formula	space group	system	method	remark	γ$_{surf}$ [J m-2]
AgMg$_{2}$Ca$_{3}$	P4/mmm, No. 123	(110) face, 10.5 Å thin film	HSE06	doubtful: it includes the strain energy of another functional's geometry	0.58
Zr2Co2Sn	P4/mbm	(101) surface, 11.9 Å film	r2SCAN+rVV10	-	2.09
TiPt8	I4/mmm	(100) surface, 12.4 Å film	HSE06	doubtful: it includes the strain energy of another functional's geometry	2.31
AlNiRuMg	F-43m, No. 216	(110) face, 4.2 Å thin film	HSE12	doubtful: it includes the strain energy of another functional's geometry	1.88